DFT results

With r2SCAN+rVV10, we obtain for isolated Au_ad on H:Ge(100)-(2×1) (one Ge–H bond per dimer atom) (remark: the adatom is metastable, as it's lower once it enters or rearranges the surface) a nearest-neighbour distance to Ge at the preferred adsorption site of 2.43 Å, an elevation above the unadsorbed surface's outermost atom at the energetically lowest site of -0.09 Å, a Bader charge at the most stable site of -0.41 e and an adatom local spin magnetic moment, magnitude, by Hirshfeld analysis at the energetically most favourable site of 0.29 μ_B.